H:Si(100)-2×1 with both atoms of every dimer singly terminated, reaction Si-H* + TaCl5 → Si-TaCl4* + HCl (ligand exchange on a hydrogen-ended surface), 1.18 nm² surface cell / transition-state theory on r²SCAN+rVV10 (remark: not checked against measurements) / log10 of the rate of crossing the barrier in s⁻¹ (from the gas at 1 Torr, per free site, 100 °C): -7.3 / log10 of the rate of crossing the barrier in s⁻¹ (from the gas at 1 Torr, per free site, 200 °C): -5.6 / log10 of the rate of crossing the barrier in s⁻¹ (from the gas at 1 Torr, per free site, 300 °C): -4.4 / log10 of the rate of crossing the barrier in s⁻¹ (from the gas at 1 Torr, per free site, 400 °C): -3.5 / log10 of the rate constant of crossing the barrier in s⁻¹ (from the adsorbed state, 100 °C): -4.8 / log10 of the rate constant of crossing the barrier in s⁻¹ (from the adsorbed state, 200 °C): -1.0
α-cristobalite SiO₂(101) surface with a coverage of 4.9 F/nm², etch step (*O)2SiF2 + H2O(g) → (*O)SiF2(OH) + *OH (H2O breaking the Si-O back bond; once the site has reacted with 1 HF), 1.63 nm² supercell / transition-state theory on HSE06-D3(BJ)//r²SCAN+rVV10 with a CCSD(T) cluster correction (remark: r2SCAN+rVV10 missed its lab check on barriers; a lower path may exist) / log10 of the rate of crossing the barrier in s⁻¹ (from the gas at 1 Torr, per free site, 25 °C): -16.3 / log10 of the rate of crossing the barrier in s⁻¹ (from the gas at 1 Torr, per free site, 250 °C): -8.4 / log10 of the rate of crossing the barrier in s⁻¹ (from the gas at 1 Torr, per free site, 600 °C): -4.1 / log10 of the rate constant of crossing the barrier in s⁻¹ (from the adsorbed state, 25 °C): -9.7 / log10 of the rate constant of crossing the barrier in s⁻¹ (from the adsorbed state, 250 °C): -0.8
Cl-covered Si(001)-2×1, reaction SiCl2(g) + Cl* → SiCl3* (insertion in a surface bond) at a surface Ge atom next to Ge, 2.36 nm² cell / transition-state theory on ωB97M-V//r²SCAN+rVV10 (remark: not checked against measurements) / log10 of the rate of crossing the barrier in s⁻¹ (from the gas at 1 Torr, per free site, 400 °C): 0.3 / log10 of the rate of crossing the barrier in s⁻¹ (from the gas at 1 Torr, per free site, 600 °C): 0.6 / log10 of the rate of crossing the barrier in s⁻¹ (from the gas at 1 Torr, per free site, 800 °C): 0.8 / log10 of the rate of crossing the barrier in s⁻¹ (from the gas at 1 Torr, per free site, 1000 °C): 1.0 / log10 of the rate constant of crossing the barrier in s⁻¹ (from the adsorbed state, 400 °C): 8.9 / log10 of the rate constant of crossing the barrier in s⁻¹ (from the adsorbed state, 600 °C): 9.6